Simulation summary

HISS + one-dimensional multiphonon theory with HSE06 coupling run on silicon, substitutional Se dopant next to a substitutional In dopant, total magnetic moment 0 μB for q = +1 and 1 μB for q = 0 (remark: from an extrapolated curve; other routes probably dominate; such values missed their lab check badly, and real capture can be far faster) finished: direct multiphonon electron capture cross-section at 300 K, charge state +1 = 3.7e-15 cm²
HSE06 + one-dimensional multiphonon theory run on polar orthorhombic hafnia in Pca21, No. 29, Hf-site In, total magnetic moment 1 μB for q = -2 and 0 μB for q = -3 (remark: one charge is never the lowest (negative U); the same atoms are lower as another defect; such values missed their lab check badly, and real capture can be far faster) finished: direct multiphonon electron capture cross-section at 300 K, charge state -2 = 1.4e-19 cm², direct multiphonon electron capture cross-section at 150 K, charge state -2 = 2.6e-21 cm², direct multiphonon electron capture cross-section at 450 K, charge state -2 = 8.7e-19 cm², nonradiative electron capture coefficient at 300 K, direct multiphonon emission, for a center initially in charge state -2 = 1.2e-12 cm³/s, activation energy of the electron capture cross-section near 300 K, charge state -2 = 0.13 eV
r2SCAN + one-dimensional multiphonon theory with HSE06 coupling run on β-silicon carbide, Si-site Be, total magnetic moment 1 μB for q = -1 and 0 μB for q = -2 (remark: such values missed their lab check badly, and real capture can be far faster) finished: direct multiphonon electron capture cross-section at 300 K, charge state -1 = 1.4e-18 cm²
r2SCAN + one-dimensional multiphonon theory with HSE06 coupling run on hexagonal lanthana in P-3m1, No. 164, La-site Fe, total magnetic moment 6 μB for q = +1 and 5 μB for q = 0 (remark: the spin is unsure; the host also self-traps holes; from an extrapolated curve; such values missed their lab check badly, and real capture can be far faster) finished: direct multiphonon-emission cross section for valence-band hole capture at 300 K, q = 0 = 1.1e-17 cm²